[rVV10] rhombohedral TiZrSnSe6 (R3), in the unit cell of HfZrSnSe6: average DOS within approximately ±0.2 eV of the Fermi level = 0.377 states/eV per atom
[r²SCAN] HfWTi2Si4 (Pm): average DOS within approximately ±0.2 eV of the Fermi level = 0.470 states/eV per atom
[PBEsol] Ni5Al2 (R-3m): average DOS within approximately ±0.2 eV of the Fermi level = 0.601 states/eV per atom, polycrystalline shear modulus in the Voigt-Reuss-Hill approximation = 56.76 GPa, Hill Young's modulus EH = 155.1 GPa, second-order elastic constant C11 = 345.1 GPa, second-order elastic constant C12 = 151.8 GPa, second-order elastic constant C13 = 88.00 GPa
[LDA] Ti2RhCuAl2 (P-6m2): average DOS within approximately ±0.2 eV of the Fermi level = 0.824 states/eV per atom
[r²SCAN+SOC] rhombohedral CsWBr6 (R-3m), ε_biax = +3% in the (0001) plane: average DOS within approximately ±0.2 eV of the Fermi level = 1.115 states/eV per atom, energy relative to the unstrained structure = 3.668 meV per atom, average in-plane stress (tensile positive) = 0.457 GPa
[HSE12s+SOC] cubic TiCu3S4 (P-43m) (remark: doubtful: the average over energy may be far from the value at the Fermi level itself, and can even change the other way): average DOS within approximately ±0.2 eV of the Fermi level = 0.625 states/eV per atom
[HSE06] tetragonal RhPtAl2 (I4/mmm): average DOS within approximately ±0.2 eV of the Fermi level = 0.194 states/eV per atom, average Fermi velocity = 11.27 10⁵ m/s
[SCAN] trigonal Ta5W (P-3m1): average DOS within approximately ±0.2 eV of the Fermi level = 1.122 states/eV per atom
[LAK] orthorhombic LaZn (Imma): average DOS within approximately ±0.2 eV of the Fermi level = 0.812 states/eV per atom, average Fermi velocity = 3.990 10⁵ m/s
[r²SCAN] Y2La2O (P4/mmm): average DOS within approximately ±0.2 eV of the Fermi level = 1.285 states/eV per atom, Drude ħω_p (rms average over x, y and z) = 3.942 eV, Drude plasma frequency for light polarized in the basal plane = 4.141 eV, c-axis unscreened plasma energy = 3.508 eV, ρ0λ averaged over transport directions = 11.51 10⁻¹⁶ Ω m², (ρλ)_ab = 10.78 10⁻¹⁶ Ω m²
[r²SCAN] Hf2Al (I4/mcm), on the lattice of Hf2Si: average DOS within approximately ±0.2 eV of the Fermi level = 0.866 states/eV per atom
[optB88-vdW] tetragonal MgAu2GeO4 (I-4), in the unit cell of MgAg2GeO4: average DOS within approximately ±0.2 eV of the Fermi level = 0.416 states/eV per atom
[PBEsol] tetragonal Pd2Cu2InSn (I4mm), ε_biax = +0.8% in the (110) plane: average DOS within approximately ±0.2 eV of the Fermi level = 0.380 states/eV per atom, energy relative to the unstrained structure = 1.442 meV per atom, average in-plane stress (tensile positive) = 1.701 GPa
[HSE06] VNiSi (C2/m), on the lattice of TaNiSi: average DOS within approximately ±0.2 eV of the Fermi level = 0.478 states/eV per atom
[HSE06] cubic Fe3Si (Fm-3m), -0.8% [001] uniaxial strain: average DOS within approximately ±0.2 eV of the Fermi level = 0.332 states/eV per atom, degree of spin polarisation around EF = -30.54 %, maximum site-projected spin moment = 2.967 Bohr magnetons [lab value: unstrained Fe3Si (D03, Fm-3m): ordered moment 2.3 μB (for Fe, B site, approximate, neutron diffraction)]
[PBEsol] Ti2SiC MAX phase: average DOS within approximately ±0.2 eV of the Fermi level = 0.374 states/eV per atom
[r²SCAN+D3(BJ)] Hf2ZrSeTe5 (P3m1), at 6 GPa: average DOS within approximately ±0.2 eV of the Fermi level = 0.244 states/eV per atom
[PBEsol] orthorhombic ordered BaZn2AlSi0.5Ge0.5 (Amm2), -2.25% [001] uniaxial strain: average DOS within approximately ±0.2 eV of the Fermi level = 0.377 states/eV per atom, energy relative to the unstrained structure = 2.639 meV per atom, σ_uniaxial (tensile > 0) = -1.753 GPa
[SCAN] cubic InTe (Fm-3m), sheared by +4.5% between the [001] and [110] axes: average DOS within approximately ±0.2 eV of the Fermi level = 0.467 states/eV per atom, average Fermi velocity = 9.850 10⁵ m/s
[optPBE-vdW] tetragonal TaO (P4/nmm): average DOS within approximately ±0.2 eV of the Fermi level = 0.649 states/eV per atom, average Fermi velocity = 3.980 10⁵ m/s
[vdW-DF-C09] tetragonal MoFe3Si2 (P4/mmm), +1.6% [001] uniaxial strain, lateral dimensions fixed: average DOS within approximately ±0.2 eV of the Fermi level = 0.628 states/eV per atom, energy relative to the unstrained structure = 4.071 meV per atom, σ_uniaxial (tensile > 0) = 6.748 GPa
[r²SCAN] rhombohedral LaNi2In (R-3m): average DOS within approximately ±0.2 eV of the Fermi level = 0.715 states/eV per atom, average Fermi velocity = 4.088 10⁵ m/s, Drude ħω_p (rms average over x, y and z) = 4.516 eV, Drude plasma frequency for light polarized in the basal plane = 5.099 eV, c-axis unscreened plasma energy = 3.029 eV, ρ0λ averaged over transport directions = 12.23 10⁻¹⁶ Ω m²
[vdW-DF3-opt1] hexagonal VCoGe (P63/mmc) (remark: doubtful: the average over energy may be far from the value at the Fermi level itself, and can even change the other way): average DOS within approximately ±0.2 eV of the Fermi level = 1.037 states/eV per atom
[r²SCAN] orthorhombic Mo4W3Al (Pmmm), in the unit cell of Ta4W3Al: average DOS within approximately ±0.2 eV of the Fermi level = 0.796 states/eV per atom
[vdW-DF-C09] A15 V3Al: average DOS within approximately ±0.2 eV of the Fermi level = 1.904 states/eV per atom, maximum site-projected spin moment = 0.001 Bohr magnetons
[LDA (VWN)] Pd (Fm-3m), +3.6% uniaxial strain along [110], other dimensions held: average DOS within approximately ±0.2 eV of the Fermi level = 2.316 states/eV per atom, average Fermi velocity = 2.825 10⁵ m/s, Drude ħω_p (rms average over x, y and z) = 7.104 eV, ρ0λ averaged over transport directions = 4.279 10⁻¹⁶ Ω m² [lab value: unstrained Pd (Fm-3m): plasma energy 5.5 eV]
[PBEsol] tetragonal Mn3FeAl4 (P4/mmm): average DOS within approximately ±0.2 eV of the Fermi level = 0.739 states/eV per atom, degree of spin polarisation around EF = -50.65 %, second-order elastic constant C11 = 274.9 GPa, second-order elastic constant C12 = 99.85 GPa, second-order elastic constant C13 = 136.6 GPa, second-order elastic constant C44 = 138.4 GPa
[OFR2] hexagonal Ti5Ta (P-62m): average DOS within approximately ±0.2 eV of the Fermi level = 1.417 states/eV per atom
[BLYP] cubic TaPtCu4 (F-43m): average DOS within approximately ±0.2 eV of the Fermi level = 0.545 states/eV per atom
[LDA] tetragonal CoCuSn2 (I-4m2): average DOS within approximately ±0.2 eV of the Fermi level = 0.780 states/eV per atom, average Fermi velocity = 3.446 10⁵ m/s, degree of spin polarisation around EF = -16.60 %, maximum site-projected spin moment = 0.345 Bohr magnetons
[PBEsol+SOC] orthorhombic TaNb2Co2Mo (Cmmm), in the unit cell of TaNb2W2Mo: average DOS within approximately ±0.2 eV of the Fermi level = 1.150 states/eV per atom, maximum site-projected spin moment = 1.313 Bohr magnetons, maximum absolute site-resolved orbital moment m_orb = 0.124 Bohr magnetons
[rVV10] tetragonal MgGa2Ge (P4/mmm): average DOS within approximately ±0.2 eV of the Fermi level = 0.430 states/eV per atom